Calculations on Rb3LaI6 (space group C2/m) with r²SCAN (remark: without LO-TO splitting) yield a highest-frequency Γ mode without LO–TO splitting of 135 cm^-1.
With r²SCAN, we obtain for BeCd2Te3 (space group P3m1) (-1.2% biaxial strain in the (0001) plane) a mean atomic volume of 30.4 Å³ per atom.